Simulation summary

PBEsol run on CoAu2NiIn [P3m1] finished: electronic DOS in a window of about ±0.2 eV centered on the Fermi energy = 1.242 states/eV per atom, spin polarization around the Fermi energy = -60.28 %, largest atomic spin magnetic moment = 1.316 μB
LDA run on FeB-type MnB [Pnma] finished: electronic DOS in a window of about ±0.2 eV centered on the Fermi energy = 0.764 states/eV per atom, spin polarization around the Fermi energy = 33.66 %, largest atomic spin magnetic moment = 1.728 μB
r2SCAN+SOC run on TaW3Cu2 [Cmmm] finished: electronic DOS in a window of about ±0.2 eV centered on the Fermi energy = 0.665 states/eV per atom
PBEsol run on Fe3Pd3Pt2 [Pmmm] finished: electronic DOS in a window of about ±0.2 eV centered on the Fermi energy = 0.786 states/eV per atom, spin polarization around the Fermi energy = -47.00 %, largest atomic spin magnetic moment = 3.166 μB, magnetocrystalline anisotropy energy (MAE, easy axis positive) = 0.420 meV per atom, K_MCA (> 0 for an easy axis) = 4.912 MJ/m³, atomic orbital magnetic moment (most magnetic element) = 0.077 μB
HSE06 run on Y4As3Bi [Cmmm], on the lattice of Y4Sb3Bi finished: electronic DOS in a window of about ±0.2 eV centered on the Fermi energy = 0.041 states/eV per atom
r2SCAN run on WRuCu [I4mm] finished: electronic DOS in a window of about ±0.2 eV centered on the Fermi energy = 0.905 states/eV per atom, average electron speed at the Fermi level = 2.209 10⁵ m/s
r2SCAN run on TiCo7 [Fm-3m], -0.75% (001) biaxial strain (remark: doubtful) finished: electronic DOS in a window of about ±0.2 eV centered on the Fermi energy = 0.631 states/eV per atom, spin polarization around the Fermi energy = -75.25 %, largest atomic spin magnetic moment = 2.083 μB
LDA (VWN) run on Pd2AuAgSn4 [P-3m1], fixed Pd2AuCuSn4 cell finished: electronic DOS in a window of about ±0.2 eV centered on the Fermi energy = 0.385 states/eV per atom
WC run on Zr6PtSn [Pm-3] finished: electronic DOS in a window of about ±0.2 eV centered on the Fermi energy = 0.931 states/eV per atom
LDA run on ScPt5In2 [I4/mmm], -1.5% (001) biaxial strain finished: electronic DOS in a window of about ±0.2 eV centered on the Fermi energy = 0.307 states/eV per atom
r2SCAN+rVV10 run on Sc2TaCo [Imm2] finished: electronic DOS in a window of about ±0.2 eV centered on the Fermi energy = 0.713 states/eV per atom, average electron speed at the Fermi level = 3.080 10⁵ m/s
OFR2 run on Co3Ga [Pm-3m] finished: electronic DOS in a window of about ±0.2 eV centered on the Fermi energy = 0.954 states/eV per atom, average electron speed at the Fermi level = 2.186 10⁵ m/s, spin polarization around the Fermi energy = -80.73 %, largest atomic spin magnetic moment = 1.401 μB
OFR2 run on Pd6Cu2B [Fm-3m], +3% (001) biaxial strain finished: electronic DOS in a window of about ±0.2 eV centered on the Fermi energy = 0.535 states/eV per atom
MGGAC run on Pd2CuGa [P4/mmm], +1.6% biaxial strain in (001), no Poisson relaxation finished: electronic DOS in a window of about ±0.2 eV centered on the Fermi energy = 0.195 states/eV per atom, average electron speed at the Fermi level = 6.253 10⁵ m/s
LDA+SOC run on LiPtPd2 [P4/mmm], fixed MgPtPd2 cell finished: electronic DOS in a window of about ±0.2 eV centered on the Fermi energy = 0.916 states/eV per atom, average electron speed at the Fermi level = 3.265 10⁵ m/s
r2SCAN run on Zr8OsRu [P-1], -1.6% uniaxial strain along [001] finished: electronic DOS in a window of about ±0.2 eV centered on the Fermi energy = 0.993 states/eV per atom, strain energy E_s = 2.871 meV per atom, tension-positive uniaxial stress = -2.969 GPa
PBEsol run on Zr2PdCu [P4/mmm] finished: electronic DOS in a window of about ±0.2 eV centered on the Fermi energy = 1.067 states/eV per atom, average electron speed at the Fermi level = 3.425 10⁵ m/s
r2SCAN+rVV10 run on Ti4InGeN2 [P-6m2] finished: electronic DOS in a window of about ±0.2 eV centered on the Fermi energy = 0.528 states/eV per atom
HSE06 run on MgHf2Pt4Zn [R-3m] finished: electronic DOS in a window of about ±0.2 eV centered on the Fermi energy = 0.394 states/eV per atom
r2SCAN run on SnTiH6 [Fm-3m] finished: electronic DOS in a window of about ±0.2 eV centered on the Fermi energy = 0.804 states/eV per atom, spin polarization around the Fermi energy = 98.72 %, largest atomic spin magnetic moment = 1.468 μB
optB88-vdW run on Ta3Nb2C5 [Immm], +2.25% biaxial strain in the (010) plane finished: electronic DOS in a window of about ±0.2 eV centered on the Fermi energy = 0.365 states/eV per atom
LDA run on A15 V3Ge, applied [001]–[110] shear of +3.38% finished: electronic DOS in a window of about ±0.2 eV centered on the Fermi energy = 1.496 states/eV per atom, strain energy E_s = 2.119 meV per atom, shear stress τ = 2.207 GPa
SOGGA11 run on Ta4RhIn [I422] finished: electronic DOS in a window of about ±0.2 eV centered on the Fermi energy = 1.016 states/eV per atom
r2SCAN run on Ru4Zn3Sn [I4/mmm] finished: electronic DOS in a window of about ±0.2 eV centered on the Fermi energy = 1.343 states/eV per atom
LAK run on TaMoAsBi [Imm2] finished: electronic DOS in a window of about ±0.2 eV centered on the Fermi energy = 0.623 states/eV per atom, average electron speed at the Fermi level = 4.010 10⁵ m/s
BLYP run on CdHfPd2 [Fm-3m] finished: electronic DOS in a window of about ±0.2 eV centered on the Fermi energy = 0.651 states/eV per atom, average electron speed at the Fermi level = 5.479 10⁵ m/s, G_H = 32.48 GPa, polycrystalline Young's modulus (Hill) = 89.69 GPa, elastic stiffness constant C11 = 149.1 GPa, elastic stiffness constant C12 = 113.6 GPa
HSEsol run on Rh5Ni3 [I-4m2], fixed Co5Ni3 cell finished: electronic DOS in a window of about ±0.2 eV centered on the Fermi energy = 1.002 states/eV per atom
HSE12 run on VCr7 [P4/mmm] finished: electronic DOS in a window of about ±0.2 eV centered on the Fermi energy = 0.435 states/eV per atom
PBEsol run on K2VFCl4 [P4/mmm] finished: electronic DOS in a window of about ±0.2 eV centered on the Fermi energy = 0.526 states/eV per atom, spin polarization around the Fermi energy = 100 %, largest atomic spin magnetic moment = 1.771 μB
HSE06 run on AuZnGa2 [Cmcm], on the lattice of CuZnGa2 finished: electronic DOS in a window of about ±0.2 eV centered on the Fermi energy = 0.236 states/eV per atom
SG4 run on ScAg5 [C2/m], +2% (010) biaxial strain finished: electronic DOS in a window of about ±0.2 eV centered on the Fermi energy = 0.485 states/eV per atom
PBEsol run on Cu3AlTe4 [I-42m], uniaxial [001] strain of +2%, laterally clamped finished: electronic DOS in a window of about ±0.2 eV centered on the Fermi energy = 0.596 states/eV per atom, strain energy E_s = 2.129 meV per atom, tension-positive uniaxial stress = 1.422 GPa